La2Ir2Pt4Zn in C2/m by vdW-DF-cx (remark: doubtful: it includes the strain energy of another functional's geometry) -> mixing energy relative to La2Pt6Zn and La2Ir6Zn in the P-3m1 structure 54.96 meV atom⁻¹